DFT results

Compound	System	Method	Remark	Result
clean (110) facet of W	reaction [C6H5N]H* + Hf(NMe2)4 → [C6H5N]Hf(NMe2)3* + HNMe2 (Hf(NMe2)4 = tetrakis(dimethylamido)hafnium) at a full inhibitor layer of aniline (bound by aniline → C6H6N* + ½ H2; 2.7 per nm²), less one molecule per cell,, 1.48 nm² cell	rev-vdW-DF2//r2SCAN+rVV10	not checked against measurements	energy change of reaction from isolated reactants to adsorbed products -0.84 eV; reaction energy from the separated reactants to the separated products -0.98 eV
bare TiN(100)	reaction RuO4 → RuO3* + O* at a full inhibitor layer of methanesulfonic acid (bound by MeSO3H → CH3SO3* + ½ H2; 5.6 per nm²), less one molecule per cell,, 1.78 nm² cell	rev-vdW-DF2//r2SCAN+rVV10	not checked against measurements	energy change of reaction from isolated reactants to adsorbed products -2.09 eV
amorphous HfO$_{2}$ surface bearing 6.7 OH groups per nm²	reaction O-H* + Hf(NEtMe)4 → O-Hf(NEtMe)3* + HNEtMe (Hf(NEtMe)4 = tetrakis(ethylmethylamido)hafnium) at a full inhibitor layer of ethanol (bound by EtOH + OH* → C2H5O* + H2O; 5.9 per nm²), 1.19 nm² cell	ωB97M-V//r2SCAN+rVV10	not checked against measurements; a lower path may exist; crowded by its periodic images; from a constrained structure, not a true saddle; one patch of a glass that a learned potential made	activation energy E$_{a}$ referenced to the adsorbed state 5.06 eV
amorphous MoO$_{3}$ surface bearing 4.1 OH groups per square nanometer, a model of the native oxide on Mo metal	bis(ethylcyclopentadienyl)ruthenium adsorbed on a full inhibitor layer of butylphosphonic acid (bound by BuPO3H2 + OH* → PC4H10O3* + H2O; 3.4 per nm²), less one molecule per cell,, 1.46 nm² cell, gas at 10 Pa	transition-state theory on r2SCAN+rVV10	not checked against measurements; may be too low, as electrons probably enter the slab's coarsely sampled conduction band; one patch of a glass that a learned potential made; the reference layer relaxed to a lower form; with estimated vibrations	log10(θ) at adsorption-desorption equilibrium for the intact molecule, 250 °C, reactions ignored -4.9
bare Mo(110) relative to amorphous SiO$_{2}$ carrying F at 4.1 nm⁻²	initial uptake of MoOCl4 with no inhibitor, precursor at 10 Pa	transition-state theory on r2SCAN+rVV10 (no better than guessing on published processes)	this method missed its lab check on sticking probabilities; first steps on ideal surfaces, not a film's selectivity; one patch of a glass that a learned potential made; the limits are for a further step that takes 1 s or no time; the slab has a lower form; this approach missed its lab check on selectivity; uptake on Mo(110) may be too high; uptake on fluorinated SiO2 is rough	lower limit of log10 of the uptake rate on Mo(110) over that on fluorinated SiO$_{2}$ at 250 °C 11.4; lower limit of log10 of the uptake rate on Mo(110) over that on fluorinated SiO$_{2}$ at 400 °C 9.9; lower limit of log10 of the uptake rate on Mo(110) over that on fluorinated SiO$_{2}$ at 550 °C 8.9; upper bound on log10 of the ratio of the uptake rate on Mo(110) to that on fluorinated SiO$_{2}$ at 250 °C 13.8; upper bound on log10 of the ratio of the uptake rate on Mo(110) to that on fluorinated SiO$_{2}$ at 400 °C 14.7; upper bound on log10 of the ratio of the uptake rate on Mo(110) to that on fluorinated SiO$_{2}$ at 550 °C 15.2
disordered RuO2 layer on Ru(0001), with 3.8 OH per nm² (a model of ruthenium's native oxide)	reaction [C4H11O3P]* + Ru(tmm)(CO)3 → [C4H11O3P]Ru(tmm)(CO)2* + CO (Ru(tmm)(CO)3 = tricarbonyl(trimethylenemethane)ruthenium) at a full inhibitor layer of butylphosphonic acid (bound by BuPO3H2 + OH* → PC4H10O3* + H2O; 3.8 per nm²), 1.57 nm² cell, gas at 10 Pa	transition-state theory on r2SCAN+rVV10	not checked against measurements; one patch of a glass that a learned potential made; with estimated vibrations	Arrhenius activation energy E$_{a}$ with the adsorbed state as initial state, T = 250 °C 1.73 eV; log10 of the prefactor of the reaction from the adsorbed state in s⁻¹ at 250 °C 12.8; base-10 logarithm of the unimolecular rate constant from the adsorbed state in s⁻¹ at 250 °C -3.9; common logarithm of the rate coefficient for the reverse process (per second) at 250 °C 6.2; −k$_{B}$ d ln k$_{des}$/d(1/T) of the gaseous product at 250 °C 0.45 eV; base-10 logarithm of the Arrhenius A factor for release of the gaseous product from the surface, in s⁻¹, at 250 °C 14.3
amorphous Al$_{2}$O$_{3}$ surface bearing 7.2 OH groups per nm²	reaction O-H* + SiMe2(C2H4CF3)(NMe2) → O-SiMe2(C2H4CF3)* + HNMe2 (SiMe2(C2H4CF3)(NMe2) = (dimethylamino)dimethyl(3,3,3-trifluoropropyl)silane), 1.11 nm² cell	rev-vdW-DF2//r2SCAN+rVV10	not checked against measurements; one patch of a glass that a learned potential made; the slab has a lower form	energy change of reaction from isolated reactants to adsorbed products -1.89 eV; by-product desorption energy 0.80 eV
clean (111) facet of Cu	reaction [C6H5N]H* + HfCp(OMe)3 → [C6H5N]Hf(C5H5)(OMe)2* + MeOH (HfCp(OMe)3 = (cyclopentadienyl)trimethoxohafnium) at a full inhibitor layer of aniline (bound by aniline → C6H6N* + ½ H2; 5.4 per nm²), less one molecule per cell,, 1.48 nm² cell, gas at 10 Pa	transition-state theory on optB88-vdW//r2SCAN+rVV10	not checked against measurements; with estimated vibrations	lg(r$_{net}$ / s⁻¹) per site, competing pathways excluded, T = 150 °C -30.1; lg(r$_{net}$ / s⁻¹) per site, competing pathways excluded, T = 250 °C -24.5; lg(r$_{net}$ / s⁻¹) per site, competing pathways excluded, T = 350 °C -21.0
clean NiAl(110)	reaction Ru(dmbd)(CO)3 → Ru(dmbd)(CO)2* + CO* (Ru(dmbd)(CO)3 = tricarbonyl(2,3-dimethylbutadiene)ruthenium), 0.92 nm² cell	r2SCAN+rVV10	this method missed its lab check on barriers; a higher saddle may lie on the way	E$_{TS}$ − E(separated reactants) -1.67 eV
dried a-SiO$_{2}$ with strained, exposed Si sites and 1.4 free OH/nm²	reaction O-H* + Ru(tmm)(CO)3 → O-Ru(CO)3(tmm·H)* (Ru(tmm)(CO)3 = tricarbonyl(trimethylenemethane)ruthenium) at a full inhibitor layer of (dimethylamino)trimethylsilane (bound by SiMe3(NMe2) → SiC3H9* + C2H6N*; 0.7 per nm²), 1.45 nm² cell, gas at 10 Pa	transition-state theory on ωB97M-V//r2SCAN+rVV10	not checked against measurements; one patch of a glass that a learned potential made; the product can fall back, so it assumes a further step that takes 1 s; the slab has a lower form; with estimated vibrations	lg(r$_{net}$ / s⁻¹) per site, competing pathways excluded, T = 150 °C -8.6; lg(r$_{net}$ / s⁻¹) per site, competing pathways excluded, T = 250 °C -7.2; lg(r$_{net}$ / s⁻¹) per site, competing pathways excluded, T = 350 °C -7.7
bare cubic TaN(100), distorted versus amorphous SiO2 with 4.1 OH per nm²	initial uptake of (2,4-dimethylpentadienyl)(ethylcyclopentadienyl)ruthenium with no inhibitor, precursor at 10 Pa	transition-state theory on r2SCAN+rVV10 (no better than guessing on published processes)	this method missed its lab check on sticking probabilities; first steps on ideal surfaces, not a film's selectivity; one patch of a glass that a learned potential made; the slab has a lower form; this approach missed its lab check on selectivity; uptake on SiO2 is rough; uptake on TaN(100) may be too high	log10(rate on TaN(100) / rate on SiO$_{2}$) at 250 °C 7.1; log10(rate on TaN(100) / rate on SiO$_{2}$) at 350 °C 5.8
clean (111) facet of Pt	MoO2Cl2 adsorbed on a full inhibitor layer of pyridine (bound by pyridine → C5H4N* + ½ H2; 4.2 per nm²), less one molecule per cell,, 1.67 nm² cell, gas at 10 Pa	transition-state theory on rev-vdW-DF2//r2SCAN+rVV10	not checked against measurements; with estimated vibrations	log10(θ) at adsorption-desorption equilibrium for the intact molecule, 400 °C, reactions ignored -4.8
bare cubic TaN(100), distorted	reaction Ru(EtCp)2 → C14H17Ru* + H* (by C-H scission, on the surface's metal atoms; Ru(EtCp)2 = bis(ethylcyclopentadienyl)ruthenium), 1.54 nm² cell	r2SCAN+rVV10	not checked against measurements; a structure isn't fully relaxed; the ideal slab's distortion is peculiar to this cell	reaction energy from the separated reactants to the adsorbed products, with the surface annealed -2.23 eV
Mo(110) with a (2×1) array of threefold-coordinated O adatoms at a coverage of 0.5 ML	reaction Ru(dmbd)(CO)3 → C9H9O3Ru* + H* (by C-H scission, on the surface's metal atoms; Ru(dmbd)(CO)3 = tricarbonyl(2,3-dimethylbutadiene)ruthenium), 1.12 nm² cell, gas at 10 Pa	transition-state theory on rev-vdW-DF2//r2SCAN+rVV10	this method missed its lab check on sticking probabilities; assumes that the H is carried off; includes a rearrangement of the surface	lg(r$_{net}$ / s⁻¹) per site, competing pathways excluded, T = 150 °C -6.6; lg(r$_{net}$ / s⁻¹) per site, competing pathways excluded, T = 250 °C -2.8; lg(r$_{net}$ / s⁻¹) per site, competing pathways excluded, T = 350 °C -1.4; lg(r$_{net}$ / s⁻¹) per site, competing pathways excluded, T = 450 °C -1.7
bare Rh(111)	reaction C4H9S* → C4H9* + S* at a full inhibitor layer of butanethiol (bound by BuSH → C4H9S* + ½ H2; 7.0 per nm²), 0.99 nm² cell	RPBE//r2SCAN+rVV10	r2SCAN+rVV10 missed its lab check on layers' densities and losses; its electronic state is in doubt; r2SCAN+rVV10's magnetism here may be an artefact; the products may lie far above their lowest places	energy of reaction to the adsorbed products 1.47 eV
clean (0001) facet of Ru	reaction Co(CO)3(NO) → Co(CO)3* + NO*, 1.01 nm² cell	RPBE//r2SCAN+rVV10	r2SCAN+rVV10 missed its lab check on barriers; the saddle may be that of another motion	activation energy E$_{a}$ referenced to the adsorbed state 0.32 eV; E$_{TS}$ − E(separated reactants) -1.08 eV
wurtzite CoO(0001) with 5.7 bridging OH per nm² (a model of cobalt's native oxide), carrying the product of Mo(CO)6 → Mo(CO)5* + CO	reaction Mo(CO)5* + H2 → Mo(CO)4(H2)* + CO, 1.40 nm² cell, gas at 10 Pa	transition-state theory on optB88-vdW//r2SCAN+rVV10	not checked against measurements; a lower path may exist; the ligand could probably leave far faster unaided; this method nearly closes the oxide's gap	lg(r$_{net}$ / s⁻¹) per site, competing pathways excluded, T = 150 °C -7.3; lg(r$_{net}$ / s⁻¹) per site, competing pathways excluded, T = 250 °C -4.7; lg(r$_{net}$ / s⁻¹) per site, competing pathways excluded, T = 350 °C -2.9; lg(r$_{net}$ / s⁻¹) per site, competing pathways excluded, T = 450 °C -1.6
amorphous WO3 with 4.1 OH per nm² (a model of tungsten's native oxide), carrying the product of O-H* + RuCp2 → O-Ru(C5H5)* + CpH	reaction Ru(C5H5)* + H2 → RuH(C5H5)* + H* (with that H on an atom that held the fragment), 1.46 nm² cell	r2SCAN+rVV10	one patch of a glass that a learned potential made; the precursor's own reaction is doubtful	H–O separation at the saddle point for the bond that forms 1.10 Å; Ru–H separation at the saddle point for the bond that forms 1.68 Å; H-H distance at the transition state, for a bond that the reaction breaks 1.29 Å; lower bound on the magnitude of the imaginary vibrational frequency at the transition state 765 cm-1
hydroxylated hexagonal La$_{2}$O$_{3}$(0001) (10.0 OH/nm²)	reaction HfCl4 → HfCl3* + Cl* at a full inhibitor layer of aniline (bound by aniline + OH* → C6H6N* + H2O; 3.3 per nm²), 1.20 nm² cell, gas at 10 Pa	transition-state theory on ωB97M-V//r2SCAN+rVV10	not checked against measurements; a surface atom is drawn up, over an unknown barrier; from a constrained structure, not a true saddle; other bonds change too; the product can fall back, so it assumes a further step that takes 1 s; the slab has a lower form; the surface has many forms, and lower ones may exist; the top may be a constrained point on the way into the layer; with estimated vibrations	lg(r$_{net}$ / s⁻¹) per site, competing pathways excluded, T = 150 °C -2.7; lg(r$_{net}$ / s⁻¹) per site, competing pathways excluded, T = 250 °C -3.2; lg(r$_{net}$ / s⁻¹) per site, competing pathways excluded, T = 350 °C -4.8
Ge(100)-(2×1):H with one H per dimer atom versus amorphous SiO$_{2}$ with 4.1 OH nm⁻²	initial uptake of (tert-butyl)phosphine with no inhibitor, precursor at 10 Pa	transition-state theory on r2SCAN+rVV10 (no better than guessing on published processes)	this method missed its lab check on sticking probabilities; first steps on ideal surfaces, not a film's selectivity; one patch of a glass that a learned potential made; the limits are for a further step that takes 1 s or no time; the slab has a lower form; this approach missed its lab check on selectivity; uptake on SiO2 may be too low	lower-limit uptake-rate ratio of hydrogen-passivated germanium to SiO$_{2}$ at 400 °C (log10 scale) 3.3; lower-limit uptake-rate ratio of hydrogen-passivated germanium to SiO$_{2}$ at 500 °C (log10 scale) 2.6; lower-limit uptake-rate ratio of hydrogen-passivated germanium to SiO$_{2}$ at 600 °C (log10 scale) 2.4; upper bound on log10 of the ratio of the uptake rate on H-terminated Ge to that on SiO$_{2}$ at 400 °C 10.3; upper bound on log10 of the ratio of the uptake rate on H-terminated Ge to that on SiO$_{2}$ at 500 °C 9.1; upper bound on log10 of the ratio of the uptake rate on H-terminated Ge to that on SiO$_{2}$ at 600 °C 8.2
a-Si$_{3}$N$_{4}$ slab terminated by NH$_{2}$ (4.3 nm⁻²) and NH (4.3 nm⁻²)	reaction N-H* + Ru(acac)2(CO)2 → N-Ru(acac)(CO)2* + Hacac (Ru(acac)2(CO)2 = bis(acetylacetonato)dicarbonylruthenium), 2.33 nm² cell	optB88-vdW//r2SCAN+rVV10	not checked against measurements; its edge-sharing tetrahedra may be unusually reactive; one patch of a glass that a learned potential made; the slab has a lower form	energy change of reaction from isolated reactants to adsorbed products -0.21 eV; reaction energy from the separated reactants to the separated products 0.96 eV; by-product desorption energy 1.17 eV
dimerized Si(100)-(2×1) slab bearing one OH per dimer along one side of the row and one H per dimer along the other	reaction O-H* + Hf(MeCp)2Me(OMe) → O-Hf(MeCp)2(OMe)* + CH4 (Hf(MeCp)2Me(OMe) = methoxo(methyl)bis(methylcyclopentadienyl)hafnium), 1.18 nm² cell, gas at 10 Pa	transition-state theory on r2SCAN+rVV10	this method missed its lab check on sticking probabilities; with estimated vibrations	lg(r$_{net}$ / s⁻¹) per site, competing pathways excluded, T = 150 °C -0.6; lg(r$_{net}$ / s⁻¹) per site, competing pathways excluded, T = 250 °C -1.6; lg(r$_{net}$ / s⁻¹) per site, competing pathways excluded, T = 350 °C -2.2; lg(r$_{net}$ / s⁻¹) per site, competing pathways excluded, T = 450 °C -2.7
OH/H-terminated Si$_{0.5}$Ge$_{0.5}$(100) (Si-OH and Ge-H on every dimer, alternating from side to side along the row)	reaction O-H* + HfCl4 → O-HfCl3* + HCl at a full inhibitor layer of (dimethylamino)trimethylsilane (bound by SiMe3(NMe2) + H* → SiC3H9* + C2H7N; 3.3 per nm²), less one molecule per cell,, 1.22 nm² cell	ωB97M-V//r2SCAN+rVV10	not checked against measurements; one random arrangement of the alloy	E$_{TS}$ − E(separated reactants) -0.36 eV; activation energy E$_{a}$ referenced to the adsorbed state 0.97 eV; change in transition-state energy on inhibition, inhibited minus uninhibited, most favourable site on each surface 0.08 eV; energy change of reaction from isolated reactants to adsorbed products -0.60 eV; reaction energy from the separated reactants to the separated products -0.33 eV
bare TiSi$_{2}$ (C54) (001)	reaction C5H4N* + H2 → pyridine + H* at a full inhibitor layer of pyridine (bound by pyridine → C5H4N* + H*; 3.8 per nm²), 1.57 nm² cell, gas at 10 Pa	transition-state theory on rev-vdW-DF2//r2SCAN+rVV10	r2SCAN+rVV10 missed its lab check on layers' densities and losses; a higher saddle may lie on the way; may be too slow, as its settled product isn't used; other bonds change too; the loss may only thin the layer; the slab has a lower form	lg(r$_{net}$ / s⁻¹) per site, competing pathways excluded, T = 150 °C -13.9; lg(r$_{net}$ / s⁻¹) per site, competing pathways excluded, T = 250 °C -10.0; lg(r$_{net}$ / s⁻¹) per site, competing pathways excluded, T = 350 °C -7.7; lg(r$_{net}$ / s⁻¹) per site, competing pathways excluded, T = 450 °C -6.3